First-principles data

According to PBEsol, BVO₄ (I4̄) (under uniaxial strain of +1.6% in the [110] direction, other dimensions fixed) (remark: without LO-TO splitting) has a highest zone-center phonon of 1087 cm-1.